DFT results

scandium orthoaluminate [P63cm, No. 185] by r2SCAN -> formation energy -3.57 eV per atom
AuAgSe [Fmmm, No. 69] by HSE06 -> formation energy -0.16 eV per atom
TiGeSi [Cmcm, No. 63] by r2SCAN -> formation energy -0.47 eV per atom
CuAu4 [I4/m] by r2SCAN -> formation energy -0.01 eV per atom
RbMgHF2 [Pmma] by r2SCAN+rVV10 -> formation energy -2.50 eV per atom
Ti2NH [P-421m, No. 113] by r2SCAN -> formation energy -1.18 eV per atom
RhY3Si3 [C2/m, No. 12] by r2SCAN+rVV10 -> formation energy -1.01 eV per atom
WSc2O6 [P21212, No. 18] by r2SCAN -> formation energy -3.20 eV per atom
La3Si3Cl2 [C2/m, No. 12] by r2SCAN+rVV10 -> formation energy -1.54 eV per atom
Ga2MgAs2Se4 [P-3m1, No. 164] by optB86b-vdW -> formation energy -0.57 eV per atom
SrGeCl4 [Pmn21, No. 31] by r2SCAN+rVV10 -> formation energy -1.91 eV per atom
LaY3 [Pm-3m] by r2SCAN+rVV10 -> formation energy 0.07 eV per atom
MoTiH3 [Cmme, No. 67] by r2SCAN -> formation energy -0.21 eV per atom
hafnium silicon telluride [P-3m1, No. 164] by rev-vdW-DF2 -> formation energy -0.56 eV per atom
ZrLi2Cs2Te4 [C2/m, No. 12] by r2SCAN -> formation energy -1.24 eV per atom
SnHgTl2Te4 [I-42m, No. 121] by r2SCAN+rVV10 -> formation energy -0.29 eV per atom
LiTi2In3 [P4/mmm] by r2SCAN -> formation energy -0.27 eV per atom
Heusler LuCu2In [Fm-3m] by r2SCAN -> formation energy -0.35 eV per atom
Cs6OS2 [I4/m] by r2SCAN+rVV10 -> formation energy -1.24 eV per atom
Bi3Rh4Li2 [P63/mcm, No. 193] by r2SCAN+rVV10 -> formation energy -0.19 eV per atom
RhHgCd [I4/mmm] by r2SCAN -> formation energy -0.02 eV per atom
Pt2CaKP2 [Imm2, No. 44] by r2SCAN -> formation energy -0.86 eV per atom
phenakite-type beryllium phosphorus nitride by optB86b-vdW -> formation energy -0.81 eV per atom
lithium trifluoroberyllate [R-3, No. 148] by r2SCAN+rVV10 -> formation energy -3.35 eV per atom; vs measured: LiBeF3 (phase not stated): formation enthalpy = -394.8 kcal/mol (298 K)